Al₅P₃As₂ (R3m) | DFT (PBE) | lattice constant a 3.956 Å | lattice constant c 48.46 Å | density 2.865 g/cm³ | mean distance to the nearest neighbour 2.402 Å | shortest distance between two atoms 2.385 Å
CV₂, thin (101̄0)-oriented layer, ~10 Å thick | DFT (PBEsol) | lattice constant a 2.868 Å | lattice constant b 4.487 Å | mean distance to the nearest neighbour 1.987 Å | height between the outermost atoms 8.558 Å
HfZr3O8 (Pmm2), Y substituting for Zr (site 2 of 2), 1 in 6 | DFT (PBEsol) | lattice constant a 3.612 Å | lattice constant b 7.245 Å | lattice constant c 5.159 Å | mean distance from the doped site to its 4 nearest neighbours 2.239 Å | change in volume per atom 2.094 %
Cu₂Ru₃Mo (P6̄m2), point defect Au_Ru (next to 3 Cu, 3 Mo and 6 Ru), 16.7% Au-doped | r2SCAN meta-GGA | lattice constant a 2.722 Å | lattice constant c 12.95 Å | mean distance from the doped site to its 12 nearest neighbours 2.785 Å | change in volume per atom 2.359 %
Ga₃InO₆ (Cm) | DFT (PBEsol) (remark: doubtful) | lattice constant a 11.46 Å | lattice constant c 6.749 Å
pyrochlore In₂Ge₂O₇ | DFT (PBE) | lattice constant a 9.874 Å | density 6.720 g/cm³ | mean distance to the nearest neighbour 1.974 Å | mean distance from Ge to its 6 nearest neighbours 1.913 Å
alpha-Mn₃O₄, point defect Zn_Mn (site 1 of 2), 8.33% Zn-doped | r2SCAN meta-GGA (remark: not the ground state) | lattice constant a 5.778 Å | lattice constant c 9.390 Å | mean distance from the doped site to its 4 nearest neighbours 1.989 Å | change in volume per atom -1.053 %
PdSe2 (Pa-3), Cu substituting for Pd, 1 in 8 | DFT (PBE) | lattice constant a 6.258 Å | mean distance from the doped site to its 6 nearest neighbours 2.618 Å | change in volume per atom -0.501 %
PdCdO₂ (Pmna) | DFT (PBE) | lattice constant a 5.553 Å | lattice constant b 4.524 Å | lattice constant c 4.639 Å | density 7.149 g/cm³ | mean distance to the nearest neighbour 2.092 Å | shortest distance between two atoms 2.044 Å
ZrHfS₂Se₂ (P3̄m1), point defect Cl_Se, 1 out of 8 | r2SCAN+D3(BJ) | lattice constant a 3.683 Å | lattice constant c 12.05 Å | mean distance from the doped site to its 3 nearest neighbours 2.649 Å | change in volume per atom -1.154 %
famatinite-type Cu₃AsSe₄, point defect Mn_Cu (site 1 of 2), 1 out of 12 | DFT (PBEsol) | lattice constant a 5.549 Å | lattice constant c 11.05 Å | mean distance from the doped site to its 4 nearest neighbours 2.373 Å | change in volume per atom 0.961 %
Mg₂GeSiO₆ (R3) | DFT (PBE) | lattice constant a 4.901 Å | lattice constant c 13.77 Å
Ga₃As₂Sb (I4̄m2), point defect Zn_Ga (next to 4 As), 1 out of 15 | DFT (PBE) | lattice constant a 4.175 Å | lattice constant c 17.72 Å | mean distance from the doped site to its 4 nearest neighbours 2.494 Å | change in volume per atom -0.994 %
Ga₆As₅Sb (R3) | DFT (PBEsol) | lattice constant a 7.001 Å | lattice constant c 19.99 Å
GaInSc₂O₆ (Cm) | DFT (PBE) | lattice constant a 11.46 Å | lattice constant b 3.217 Å | lattice constant c 7.083 Å
Ga₄Ru₃ (C2/m) | DFT (PBEsol) | lattice constant a 11.64 Å | lattice constant b 4.067 Å | lattice constant c 5.098 Å | density 8.540 g/cm³ | mean distance to the nearest neighbour 2.514 Å | β of the conventional cell 110.3 °
ZrSnSe2Te2 (Pm) | PBE+D3(BJ) | lattice constant a 6.437 Å | lattice constant b 3.814 Å | lattice constant c 6.983 Å | density 6.036 g/cm³ | mean distance to the nearest neighbour 2.753 Å | β of the conventional cell 90.57 °
NaNbO3 (R3m) | DFT (PBE) | lattice constant a 5.628 Å | lattice constant c 6.963 Å | density 4.274 g/cm³ | mean distance to the nearest neighbour 2.024 Å | mean distance from Na to its 12 nearest neighbours 2.837 Å [experimental value: NaNbO3 (natroniobite): density = 4.4 g/cm³ (natural mineral, specific gravity)]
BiSb₃S₃Te₃ (Cm) | PBE+D3(BJ) | lattice constant a 19.17 Å | lattice constant b 4.104 Å | lattice constant c 7.075 Å | density 6.337 g/cm³ | mean distance to the nearest neighbour 2.848 Å | β of the conventional cell 97.48 °
stannite-type SnZnCu₂Se₄, point defect Pt_Cu, 12.5% Pt-doped | DFT (PBEsol) | lattice constant a 5.665 Å | lattice constant c 11.43 Å | mean distance from the doped site to its 4 nearest neighbours 2.446 Å | change in volume per atom 0.921 %
GeBi₂I₂ (R3̄m) | PBE+D3(BJ) | lattice constant a 4.302 Å | lattice constant c 31.37 Å | density 7.375 g/cm³ | mean distance to the nearest neighbour 3.058 Å | mean spacing of the layers 10.46 Å
Sn2PbSi (Pmm2) | DFT (PBEsol) | lattice constant a 4.446 Å | lattice constant b 4.499 Å | lattice constant c 6.388 Å
Ga₂Sc₃N₅ (C2/m) | DFT (PBEsol) | lattice constant a 9.690 Å | lattice constant b 4.438 Å | lattice constant c 6.796 Å
Mn₄MgO₆ (P1̄), point defect Fe_Mn (site 1 of 2), 1 out of 12 | DFT (PBEsol) | lattice constant a 4.954 Å | lattice constant b 5.254 Å | lattice constant c 5.696 Å | mean distance from the doped site to its 4 nearest neighbours 1.953 Å | change in volume per atom -0.383 %